Calculated properties

compound	symmetry	case	functional	remark	result
β-Si3N4(0001) termination carrying 6.0 NH2 + 6.0 NH per nm²	-	Sn atom (in C6H18N3Sn; bonded to 3 N, and to N of the surface) of the adsorbed product of the step N-H* + Sn(NMe2)4 → N-Sn(NMe2)3* + HNMe2, adsorbed at an areal density of 0.67/nm²	HSE06 ΔSCF on r2SCAN+rVV10 geometries	not checked against measurements; the product may have lower forms	core-level Sn 3d5/2 binding-energy shift (relative to Sn bonded to 4 N in gaseous Sn(NMe2)4) -0.86 eV
gaseous CoCl2(PMe3)⁻	-	triplet, anion of: dichloro(trimethylphosphine)cobalt	ωB97X-D3(BJ)	-	Hirshfeld charge q(Co) -0.07 e; lowest net atomic charge on Cl from Hirshfeld population analysis -0.49 e; most positive Hirshfeld charge on a single Cl atom -0.47 e; Hirshfeld charge on the trimethylphosphine ligand 0.03 e; net Hirshfeld spin population at the Co site 1.90; Hirshfeld spin on each Cl 0.05
gas-phase dissociative ionization e⁻ + WF5(OiPr) → WF5⁺ + OiPr + 2 e⁻	-	-	B2GP-PLYP-D3(BJ)//ωB97X-D3(BJ)	not checked against measurements	thermochemical reaction threshold ΔE(0 K) 13.25 eV
N_O in an amorphous-ZrO2 stack between TiN(001) electrodes carrying 5.2×10¹⁴ additional O per cm²	-	d = 2.0 Å from the electrode's outermost plane, interface 1, 1 Ti + 2 Zr coordination, 8.6×10¹³ cm^-2	LAK	one site in one model; not checked against measurements	defect formation energy for electrons exchanged with the electrode Fermi level, with respect to N2 and O2 molecules 3.65 eV
the gas-phase dissociative electron attachment e⁻ + PO(OMe) → PO⁻ + OCH3	-	-	ωB97M-V//ωB97X-D3(BJ)	not checked against measurements	thermochemical reaction threshold ΔE(0 K) 3.27 eV
amorphous InGaZnO4 of low density (5.24 g/cm³)	-	O atom (bonded to 1 In and 2 Ga; 2.87 Å from the defect) at an O vacancy holding two H (charge 0; as two H on metals; the missing O was bonded to 2 In and 1 Ga; nearest metals Ga at 1.8 Å, In at 2.3 Å, In at 2.4 Å, Ga at 3.2 Å and Ga at 3.4 Å)	LAK on r2SCAN geometries	such values missed their lab check; a learned potential made the glass	¹⁷O QCC (C_Q) 4.84 MHz
the gas-phase reaction Pt(MeCp)(CH3)3 → Pt(MeCp)(CH3) + C2H6	-	-	CCSD(T)//PBE0-D3(BJ)	not checked against measurements; a ground state's spin is unsure	enthalpy of reaction at 298 K 96.8 kJ/mol
aqueous cleavage of the Si-O bond of SiH(OSiH3)2-OSiH3 (a cluster model of hydrogen silsesquioxane) by acid hydrolysis with H3O⁺	-	3 additional explicit water molecules, 1 M etchant, associative mechanism	LC-ωPBE-D3(BJ)/SMD//B3LYP-D4	this method missed its lab check; probably too high, as the hydronium must stay beside the bond	maximum Gibbs energy rise from the reactants or any minimum to a later transition state at 25 °C 89.2 kJ/mol; log10 of the Eyring rate constant per bond (s⁻¹) at 25 °C and 1 M etchant -2.8
an extra O atom in amorphous Ti35Si22N43	-	mean over cells, without zero-point energy	r²SCAN	not checked against measurements; a site's energy may be too low, if the glass itself settled; a most stable site has a host atom moved to another place, and a lower one may have been missed; a learned potential made the glass	solution energy per atom at the most stable site relative to triplet O2 gas -4.27 eV
hydroxylated α-Al2O3(0001) surface (15.3 bridging OH nm⁻²)	-	reaction O-H* + O-Mg(C5H5)* → (O)2Mg* + CpH (later ligand exchange; following O-H* + MgCp2 → O-Mg(C5H5)* + CpH; the grafted Mg is bonded to one O and two OH of the surface), periodic surface cell, 1.37 nm²	r2SCAN+rVV10	this method missed its lab check on barriers	E_act 0.87 eV; reverse activation energy from the adsorbed products 0.08 eV; max(E_j − E_i) over all states i and later states j of the reaction path, including the desorbed state 1.69 eV
the gas-phase dissociation Ir(acac)(CO)2⁺ → Ir(CO)2⁺ + acac	-	acac: acetylacetonato	ωB97M-V//ωB97X-D3(BJ)	not checked against measurements; a ground state's spin is unsure	fragmentation energy at 0 K 4.94 eV
SiH3SiHSiH3* dissociation into SiH3SiH* and SiH3* on the Co/Si-terminated CoSi(100) surface	-	-	harmonic transition-state theory on rev-vdW-DF2	this method missed its lab check on barriers	log10(k_1/s⁻¹), forward step, T = 200 °C 2.8; log10(k_1/s⁻¹), forward step, T = 300 °C 4.6; log10(k_1/s⁻¹), forward step, T = 400 °C 5.8; log10 of the reverse rate constant in s⁻¹ at 300 °C, per site at unit coverages 8.3
F adsorbed on clean Al(100), coverage 18.9 nm⁻²	-	removal of one surface atom as AlF(g), 1.27 nm^2 surface supercell	rev-vdW-DF2//r2SCAN+rVV10	not checked against measurements; a rebuilt layer, which a real surface needn't reach; an upper bound	minimum removal energy over the sites sampled, any ligands coming from the surface 1.72 eV
the reaction Ru(cymene)(chd)* → Ru(cyclo[C(C(CH3)2)CHCHC(CH3)CHCH])(chd)* + H* on Ru(0001) precovered with 3.8 NH per nm²	-	1.59 nm² cell, chd: 1,3-cyclohexadiene, cymene: p-cymene	optB88-vdW//rev-vdW-DF2	the same calculation in rev-vdW-DF2 missed its lab check on clean surfaces' barriers; the barrier may be too high, as the path starts above the reactants' lowest state; any barrier to entering the layer is left out	transition-state energy referenced to the vapor-phase reactant -0.44 eV
bare (100) face of TiN	-	reaction CHO2* → H* + CO2 at a full inhibitor layer of HCOOH (bound by HCOOH → CHO2* + ½ H2; 5.6 per nm²), simulation cell cross-section 1.78 nm²	r2SCAN+rVV10	-	net Bader charge of the reacting C atom at the TS 2.31 e; net Bader charge of the reacting H atom at the TS -0.46 e
interstitial C near the interface of SiO2 on the polar faces of 4H-SiC	-	0.5 Å into the 4H-SiC from interface 1, the Si face, (0001), of 4H-SiC against SiO2, bonded to 2 C + 1 Si at charge +2, bonded to 1 C + 3 Si at charge -2, Fermi level at the VBM of 4H-SiC, against graphite	r²SCAN	one site in one model; a lower state of another sort isn't counted; not checked against measurements	formation energy, charge state -1 7.01 eV
*CHNH2 → *CHNH + *H on RuAl(100) (Al-terminated)	-	-	harmonic transition-state theory on rev-vdW-DF2	this method missed its lab check on barriers	log10(k_1/s⁻¹), forward step, T = 200 °C 6.0; log10(k_1/s⁻¹), forward step, T = 300 °C 7.3; log10(k_1/s⁻¹), forward step, T = 400 °C 8.2; log10 of the reverse rate constant in s⁻¹ at 300 °C, per site at unit coverages 1.2
splitting of IrO(CH2CHCHCH2)* into co-products IrO* and CH2CHCHCH2* on the (111) face of iridium	-	-	rev-vdW-DF2	this method missed its lab check	forward activation barrier from the adsorbed reactant 0.49 eV
the gas-phase reaction InBr → In + Br	-	-	ωB97M(2)//PBE0-D3(BJ)	not checked against measurements; spin-orbit coupling is treated only roughly	BDE at 298 K 373.7 kJ/mol
amorphous 3:1:1 indium-gallium-zinc oxide	-	O atom (bonded to 4 In at 2.12 to 2.29 Å), quenched, defect-free, sample ID 3	r²SCAN	such values missed their lab check; a learned potential made the glass	¹⁷O QCC (C_Q) 2.89 MHz; electric field gradient asymmetry parameter 0.57
Ni2Si (dinickel silicide)	Pnma	Pt_Si center	RPBE	not checked against measurements	formation energy relative to the most stable Pt site in the extreme Ni-rich limit, where a native defect has zero formation energy 0.16 eV; formation energy relative to the most stable Pt site in the extreme Si-rich limit, where a native defect has zero formation energy 3.22 eV; defect formation energy relative to the lowest-energy Pt site, with chemical potentials halfway between their extremes 1.69 eV
polar Pca2₁ phase of Hf0.5Zr0.5O2 with 18.8 cat.% Ti	-	zero external stress, random alloy modelled by one Hf13Zr13Ti6O64 SQS	GGA-PBEsol	not checked against measurements	average ion-clamped dielectric constant ε_∞ 5.74
InP (indium phosphide)	-	V_P center, net magnetization 1 μB (q = 0), 0 μB (q = -1)	r²SCAN	one charge is never the lowest (negative U); such values missed their lab check	emission linewidth at 0 K for hole capture by the -1 charge state 0.13 eV
TiO2 (anatase, 8 f.u.) with Y on 2 of the Ti sites and 2 Li in interstitial positions	-	minimum-energy configuration among those examined, no residual stress, sp. gr. P-1	r2SCAN+rVV10	not checked against measurements; the anatase cell is partly reconstructed	average Ti–ligand bond length 1.916 Å; length of the shortest bond to any titanium atom 1.827 Å; Ti effective coordination number 5.2; maximum displacement of titanium atoms from their ideal sites 0.59 Å; average Y–ligand bond length 2.328 Å; length of the shortest bond to any yttrium atom 2.219 Å